Computed values

optB88-vdW//r2SCAN+rVV10 run on bare molybdenum(110), reaction Mo(PhEt)2 → C16H19Mo* + H* (by C-H scission; Mo(PhEt)2 = bis(ethylbenzene)molybdenum) at a full inhibitor layer of ethanol (bound by EtOH → C2H5O* + ½ H2; 5.9 per nm²), surface cell area 1.54 nm² (remark: not checked against measurements) finished: adsorbed-product state energy with respect to the isolated reactants = -0.33 eV
optB88-vdW//rev-vdW-DF2 run on nickel monoaluminide in Pm-3m, cubic, (100) facet, outer planes as cut: Al/Ni/Al/Ni at depths of 0.0/1.4/2.9/4.3 Å (remark: not checked against measurements) finished: γ_surf (at mid-range chemical potentials) = 2.14 J m⁻²
LAK on r2SCAN geometries run on amorphous In-Ga-Zn oxide (In:Ga:Zn = 1:3:6), Zn atom (bonded to 4 O; 3.41 Å from the defect) at an O vacancy holding one H (charge -1; as H on metal; the missing O was bonded to 1 Ga and 2 Zn; nearest metals Ga at 1.5 Å, Zn at 1.7 Å, Zn at 1.8 Å, Zn at 2.7 Å and Ga at 3.3 Å) (remark: such values missed their lab check; a learned potential made the glass; metals trap two of the electrons, and in HSE06 such forms are almost never as stable as charge +1) finished: electric quadrupole interaction constant C_Q(⁶⁷Zn) = -23.1 MHz
r2SCAN+rVV10 run on vacuum-separated HfO2 (001) slab containing 6 cation planes and constructed from the tetragonal structure (space group P42/nmc), bare slab, Miller indices for a 3.6 × 3.6 × 5.2 Å cell (remark: not checked against measurements; the k-mesh can miss a band edge) finished: E_vac − E_CBM(bulk) averaged over both faces = 3.14 eV
r2SCAN+rVV10 run on Cl-substituted, OH-terminated amorphous Al2O3 (rearranged, 1.8 OH nm⁻² replaced), 1.11 nm² supercell (remark: a rebuilt layer, which a real surface needn't reach; from a provisional projection; one patch of a glass that a learned potential made) finished: mean ICOHP of the intact Al–O back bonds before modification, for surface Al bonded to 1 Cl of the added atoms = -5.83 eV, ⟨ICOHP⟩ of intact Al–O backbonds, after modification, surface Al with 1 added Cl = -4.98 eV
LAK with a full core hole on r2SCAN geometries run on amorphous oxide with a metal composition of In:Ga:Zn = 1:3:2, O atom (of a hydroxyl; neighbours Ga at 1.86 Å (which has 4 O), In at 2.13 Å (5 O); H at 0.973 Å; 0.97 Å from the defect) at interstitial H (charge +1; as a hydroxyl; nearest metals Ga at 2.3 Å, Zn at 2.7 Å, In at 2.7 Å, Ga at 2.9 Å and In at 2.9 Å), 1 eV broadening applied, energy calibrant: measured ZnO peak (remark: not checked against measurements; a learned potential made the glass) finished: maximum cross section σ_max of the sole O K-edge absorption peak = 1.95 Mb
r2SCAN+rVV10 run on one lithium atom on an unsupported 1T-TiS2 monolayer with two sulfur vacancies, one on each side, at the closest possible distance, at the saddle point for penetration through the sheet finished: out-of-plane distance from the center plane of the sheet = 0.00 Å, Bader partial charge of lithium = 0.87 e, atomic moment of lithium by Hirshfeld analysis = 0.00 μ_B, total magnetisation = 1 μ_B, r_min(Li–Ti) = 2.55 Å, E_def(sheet) = 0.85 eV
r2SCAN+rVV10 run on 2-atom rhodium cluster supported on bare β-Si3N4(0001), most stable flat-lying geometry (remark: the surface is metastable, as it has a lower form) finished: shortest Rh-Rh distance in the cluster = 2.51 Å, minimum distance to surface N atoms = 1.94 Å, Bader net charge on the supported cluster (positive = electron-deficient) = 0.08 e, Hirshfeld-partitioned net spin moment on the supported cluster = 1.5 μ_B, cluster/support interaction energy with the isolated cluster kept at its adsorbed geometry (positive for attraction) = 8.20 eV
HSE06 on r2SCAN geometries run on amorphous oxide with a metal composition of In:Ga:Zn = 2:2:1, O atom (bonded to 1 In and 2 Ga; 3.87 Å from the defect) at interstitial H (charge -1; as H on metal; nearest metals Ga at 1.7 Å, Zn at 1.8 Å, Zn at 2.7 Å, Ga at 3.0 Å and Ga at 3.1 Å) (remark: such values missed their lab check; a learned potential made the glass; usually not the lowest form at this charge) finished: nuclear quadrupole coupling constant C_Q of ¹⁷O = 6.12 MHz
RPBE//rev-vdW-DF2 run on adsorbed cyclo[C(C(CH3)2)CHCHC(CH2)CHCH] on the Ru(0001) surface (remark: the same calculation in rev-vdW-DF2 missed its lab check on binding energies) finished: ΔG_ads (harmonic approximation, 200 °C, 10 Pa) = -0.03 eV, ΔG_ads (harmonic approximation, 300 °C, 10 Pa) = 0.30 eV, ΔG_ads (harmonic approximation, 400 °C, 10 Pa) = 0.63 eV
r2SCAN+rVV10 run on polar orthorhombic (Pca21) Hf0.5Zr0.5O2 with La on 6.25% of the cation sites, Ga on 6.25% of the cation sites and compensating vacancies on 3.12% of the O sites, stress-free, one quasi-random Hf14Zr14La2Ga2O62 cell, single domain, axis 1 the long one and 3 along the polarization as counted from fluorite (remark: not checked against measurements) finished: piezoelectric tensor component e33 = -1.38 C/m², piezoelectric tensor component e31 = -1.11 C/m², piezoelectric tensor component e32 = -1.46 C/m², piezoelectric tensor component e15 = -0.14 C/m², piezoelectric tensor component e24 = 0.44 C/m²
transition-state theory on r2SCAN+rVV10 run on α-cristobalite SiO2(101) surface with a single-silanol density of 4.9 nm⁻², reaction In-O-H* + HfCl4 → In-O-HfCl3* + HCl (next cycle's ligand exchange; following O-H* + InMe3 → O-InMe2* + CH4 and then O-InMe2* + H2O → O-InMe(OH)* + CH4 and then O-InMe(OH)* + H2O → O-In(OH)2* + CH4; the grafted In is bonded to one O and one OH of the surface), 1.63 nm² supercell (remark: this method missed its lab check on barriers; the products lie above the transition state) finished: lg(k/s⁻¹), adsorbed state → TS, at 100 °C = -2.8, lg(k/s⁻¹), adsorbed state → TS, at 200 °C = 0.7, lg(k/s⁻¹), adsorbed state → TS, at 300 °C = 3.0, lg(k/s⁻¹), adsorbed state → TS, at 400 °C = 4.6